Simulation summary

Calculations on GaB3N3P [P3m1] (on the lattice of AlB3N3P) with PBE+D3(BJ) yield a me* of 0.47 mₑ.